DFT results

Ti-Nb-Ru-Al compound TiNbRu4Al2 in R-3m, No. 166, (11-20) face, 10.7 Å thick; PBEsol (remark: doubtful); electronic DOS in a window of about ±0.2 eV centered on the Fermi energy 0.486 states/eV per atom
Zn-Ag compound ZnAg3 in P6_3/mmc, No. 194, (0001) face, 11.6 Å thick; WC (remark: doubtful); electronic DOS in a window of about ±0.2 eV centered on the Fermi energy 0.360 states/eV per atom
rubidium molybdenum ruthenium arsenide (RbMoRuAs2) in I-4m2, No. 119, (100) face, 3.9 Å thick; PBEsol; electronic DOS in a window of about ±0.2 eV centered on the Fermi energy 1.020 states/eV per atom
ordered Ta0.5Nb0.5Se4 in P422, No. 89, (100) face, 5.9 Å thick; PBEsol; electronic DOS in a window of about ±0.2 eV centered on the Fermi energy 0.364 states/eV per atom
Mg2LaNi in Cmcm, (001) surface, 12.4 Å film; r2SCAN; electronic DOS in a window of about ±0.2 eV centered on the Fermi energy 0.467 states/eV per atom
fcc Cu, (111) face, 4.1 Å thick; PW91; electronic DOS in a window of about ±0.2 eV centered on the Fermi energy 0.351 states/eV per atom
nickel sulfide (NiS) in Fm-3m, No. 225, (001) face, 14.0 Å thick; PBE; electronic DOS in a window of about ±0.2 eV centered on the Fermi energy 0.796 states/eV per atom
hafnium platinum silicide (HfPtSi2) in Pmc2_1, No. 26, (010) face, 20.4 Å thick; optB88-vdW; electronic DOS in a window of about ±0.2 eV centered on the Fermi energy 0.547 states/eV per atom
molybdenum carbide (MoC), thin (11-20)-oriented layer, thickness of about 7 Å, with substitution of the outermost C by Ge; r2SCAN; electronic DOS in a window of about ±0.2 eV centered on the Fermi energy 0.580 states/eV per atom
ordered W0.5Mo0.5N in P3m1, No. 156, (11-20) face, 4.4 Å thick; PBEsol; electronic DOS in a window of about ±0.2 eV centered on the Fermi energy 0.480 states/eV per atom
SrYCoO4 in I4mm; PBEsol (remark: doubtful); electronic DOS in a window of about ±0.2 eV centered on the Fermi energy 0.183 states/eV per atom
ordered Zr0.5Ti0.5Si2 in Amm2, No. 38, (010) face, 3.6 Å thick; PBE; electronic DOS in a window of about ±0.2 eV centered on the Fermi energy 0.990 states/eV per atom
hafnium tantalum oxide (HfTa2O6) in P-3m1, No. 164; PBE; electronic DOS in a window of about ±0.2 eV centered on the Fermi energy 0.333 states/eV per atom
Co-Cu-Al compound Co2Cu2Al in Imm2, No. 44; PBEsol; electronic DOS in a window of about ±0.2 eV centered on the Fermi energy 0.663 states/eV per atom; spin polarisation of the electronic states near the Fermi level -39.66 %; largest local spin magnetic moment μ_spin 1.520 μB
ordered NbAs0.5P0.5 in Imm2, No. 44, (010) face, 8.5 Å thick; r2SCAN; electronic DOS in a window of about ±0.2 eV centered on the Fermi energy 0.653 states/eV per atom
BaFe2PAs in I4mm, No. 107, (100) face, 7.7 Å thick; r2SCAN (remark: doubtful); electronic DOS in a window of about ±0.2 eV centered on the Fermi energy 1.217 states/eV per atom
rocksalt ScS, (110) face, 9.1 Å thick; r2SCAN; electronic DOS in a window of about ±0.2 eV centered on the Fermi energy 0.698 states/eV per atom
Au-Cu-Sn compound AuCuSn2 in Imm2, No. 44, (010) face, 5.3 Å thick; PW91; electronic DOS in a window of about ±0.2 eV centered on the Fermi energy 0.623 states/eV per atom
Mn-Co-Al compound MnCoAl2 in P4/mmm, No. 123, (110) face, 4.0 Å thick; PBEsol; electronic DOS in a window of about ±0.2 eV centered on the Fermi energy 0.932 states/eV per atom; spin polarisation of the electronic states near the Fermi level -15.11 %; largest local spin magnetic moment μ_spin 2.796 μB
isoferroplatinum (Pt3Fe), (111) face, 8.9 Å thick; r2SCAN (remark: not the ground state; doubtful); electronic DOS in a window of about ±0.2 eV centered on the Fermi energy 0.821 states/eV per atom
B1 InN, (001) face, 7.1 Å thick; LDA (remark: doubtful); electronic DOS in a window of about ±0.2 eV centered on the Fermi energy 0.167 states/eV per atom
Pd-In compound Pd3In, thin (100)-oriented layer, ~8 Å slab cut parallel to {110} of the tetragonal parent structure, with Tl occupying the outermost In sites; PBE; electronic DOS in a window of about ±0.2 eV centered on the Fermi energy 0.560 states/eV per atom
iron boride (FeB4) in Pnnm, No. 58, (010) face, 5.3 Å thick; r²SCAN+rVV10; electronic DOS in a window of about ±0.2 eV centered on the Fermi energy 0.323 states/eV per atom; spin polarisation of the electronic states near the Fermi level -23.65 %; largest local spin magnetic moment μ_spin 1.244 μB
SnGe2 in C2/m; LDA; electronic DOS in a window of about ±0.2 eV centered on the Fermi energy 0.025 states/eV per atom
ruthenium nitride (Ru2N) in R-3m, No. 166, (11-20) face, 6.9 Å thick; PBE; electronic DOS in a window of about ±0.2 eV centered on the Fermi energy 1.103 states/eV per atom
Mo-Pt compound MoPt2 in Immm, No. 71, (001) face, 4.1 Å thick; optB88-vdW; electronic DOS in a window of about ±0.2 eV centered on the Fermi energy 1.943 states/eV per atom
Pt2Mo-type VNi2 in Immm, (110) surface, 6.1 Å film; LDA; electronic DOS in a window of about ±0.2 eV centered on the Fermi energy 0.964 states/eV per atom
CaMgGe2Si2 in R3m, No. 160, (11-20) face, 5.8 Å thick; PBEsol; electronic DOS in a window of about ±0.2 eV centered on the Fermi energy 0.532 states/eV per atom
barium silicide (BaSi) in Cmcm, No. 63, (100) face, 10.1 Å thick; PBE; electronic DOS in a window of about ±0.2 eV centered on the Fermi energy 0.719 states/eV per atom
Be-Ni-Al compound BeNi3Al2, thin (010)-oriented layer, roughly 12 Å in thickness, corresponding to a {110} face of the cubic parent; PBE; electronic DOS in a window of about ±0.2 eV centered on the Fermi energy 0.499 states/eV per atom
TiNbSi4 in Amm2, (010) surface, 5.3 Å film; r2SCAN; electronic DOS in a window of about ±0.2 eV centered on the Fermi energy 0.603 states/eV per atom
fluorite-type PtAl2 in Fm-3m, No. 225; revPBE; electronic DOS in a window of about ±0.2 eV centered on the Fermi energy 0.403 states/eV per atom; mean magnitude of the group velocity on the Fermi surface 9.832 10⁵ m/s